Calculated properties

compound & symmetry & functional & result \\
\hline
AuPd4In & No. 65 & HLE17 & D(E) averaged from about 0.2 eV below to about 0.2 eV above EF 0.289 states/eV per atom \\
WTiPt2 & Cmmm & PBEsol & D(E) averaged from about 0.2 eV below to about 0.2 eV above EF 0.602 states/eV per atom; average vF 4.583 10⁵ m/s; G_VRH 143.7 GPa; isotropic Young's modulus in the Voigt–Reuss–Hill (VRH) scheme 367.4 GPa; Voigt-Reuss-Hill Poisson ratio ν_VRH 0.278; longitudinal sound speed in the polycrystalline material 5.201 km/s \\